DFT results

Calculations on W2RuNi (Pmm2) (-1% uniaxial strain along [001]) with r2SCAN yield a maximum distance from W to its first-shell neighbors of 2.763 Å and an average transverse strain of 0.309 %.
With r2SCAN, we obtain for PtPdW (Cmcm, No. 63) (under biaxial strain of +1.2% in the (100) plane) a maximum distance from W to its first-shell neighbors of 2.813 Å and a strain along the (100) plane normal of -0.714 %.
Calculations on NbW3 (Immm) (at 6 GPa) with r2SCAN yield a maximum distance from W to its first-shell neighbors of 2.769 Å and a ΔV/V0 of -2.034 %.
With HSE06, we obtain for WO3 (Pbcn) (-1% uniaxial strain along [100]) a maximum distance from W to its first-shell neighbors of 2.146 Å and an average transverse strain of 0.916 %.